Simulation summary

When CsTl5Bi2 (Immm) is calculated with r²SCAN+rVV10, the interband ε2 (3 eV) is 16 and the interband ε2 (5 eV) is 2.9.

We ran r²SCAN on HfAu4 (I4/m) and found that its interband ε2 (0.5 eV) is 25, its interband ε2 (0.75 eV) is 22, its interband ε2 (1 eV) is 21, its interband ε2 (1.25 eV) is 28, its interband ε2 (1.5 eV) is 38 and its interband ε2 (2 eV) is 26.

We ran r²SCAN on Sc4SnCSb (Cmcm) and found that its interband ε2 (3 eV) is 12 and its interband ε2 (5 eV) is 8.5.

We ran r²SCAN on La2Mg4RuPd (Amm2) and found that its interband ε2 (3 eV) is 9.4 and its interband ε2 (5 eV) is 4.7.